With HSE06, we obtain for Nb2Si3C5 [P3m1] a bulk modulus of 213 GPa.
With optPBE-vdW, we obtain for a neutral Ga vacancy defect (VGa) (site 5 of 6) in Ga₃InTeSe₃ [P1] (32-atom supercell, referenced to the pure elements) (remark: doubtful: it includes the strain energy of another functional's geometry) a ΔEf of 2.09 eV.
Calculations on Ag₃Pt₂ [R3̄m] with r2SCAN yield a DOS within ~0.2 eV of EF of 0.363 states/eV per atom.
Calculations on Au at the Ta position (AuTa) in lanthanum tantalate [Cmc2₁] (site fraction 1/4) with HSE06 yield a ΔE_sub of 12.56 eV.
With PBEsol, we obtain for Zr2InAl [I-4m2] a V/N of 20.5 Å^3/atom.
With PBEsol, we obtain for the (11-20) surface of Ti4InSnC2 [P-6m2] (7.8 Å film) a computed band gap of 0.00 eV.
With HSE06, we obtain for the (110) surface of Cs2SiH6 [Fm-3m] (11.8 Å film) an electron affinity χ of 1.61 eV.
With WC, we obtain for AgAlSiTe4 [I-4] an electron effective mass m* of 0.45 m_0.
Calculations on a neutral Hf antisite on the K site (HfK) in HfK₂PoO₆ [Fm3̄m] (30-atom supercell, referenced to the pure elements) with AM05 (remark: doubtful: it includes the strain energy of another functional's geometry) yield a ΔEf of -2.68 eV.
Calculations on Ta₂PtS₆ [C2/m] with HSE06+D3(BJ) yield a DOS within ~0.4 eV of EF of 0.058 states/eV per atom.
With LDA, we obtain for a (101̄0)-oriented film of triiron aluminide (~9 Å slab cut parallel to the {10-10} planes of the hexagonal parent structure) a vacuum work function of 4.84 eV.
Calculations on ZrGd₂O₅ [Cmcm] with r2SCAN yield a magnetic moment per atom of 1.75 μB/atom.